Crystal & System & Method & Remark & Potential energy (relative to the slab at rest and the projectile far away) [eV] \\
\hline
Si(100)-(2×1):Cl with one Cl per dimer Si atom & one impact of a neutral 5 eV Cl atom, incident at 0° to the surface normal, trajectory 1.91 Å and 0.14 Å from two Si atoms at depths of 1.2 Å and 2.5 Å below the top respectively, 0 K slab, snapshot at peak projectile force & r²SCAN+rVV10 on r²SCAN geometries & not checked against measurements; one trajectory, not a mean & 2.16 \\